Calculated properties

1. Sr2AuSbO6 (space group C2/m), on the lattice of Sr2AuBiO6: DFT-PBEsol bulk elastic modulus 89 GPa
2. Ga7As4Sb3 (space group R3): SevenNet-l3i5 (machine-learned potential) bulk elastic modulus 49 GPa
3. PbLiSeF (space group P4/nmm): PET-MAD-S 1.6 (machine-learned potential) bulk elastic modulus 48 GPa
4. Sr2NiO3F (space group P4/nmm): PET-OMat-S (machine-learned potential) bulk elastic modulus 91 GPa
5. Ga2AlTe4 (space group P1): PET-OMat-S (machine-learned potential) bulk elastic modulus 23 GPa
6. Ta2Mn2Cr3Ru (space group Pmmm): MACE-MPA-0 (machine-learned potential) bulk elastic modulus 197 GPa
7. TiNi6Ge (space group P4/mmm): DFT-r2SCAN bulk elastic modulus 214 GPa
8. InGa2AuP4 (space group P-42m): GFN1-xTB (tight binding) bulk elastic modulus 73 GPa
9. RuAl2 (space group Fddd): vdW-DF2 bulk elastic modulus 147 GPa
10. RbGdSeS (space group P2/m), with the lattice vectors of CsGdSeS: DFT-r2SCAN bulk elastic modulus 30 GPa
11. Ga4AlAs3Sb2 (space group Imm2): SevenNet-0+D3(BJ) (machine-learned potential) bulk elastic modulus 56 GPa
12. Ti2Mn2Pd2AlGe (space group P-4m2): PET-OMat-S (machine-learned potential) bulk elastic modulus 157 GPa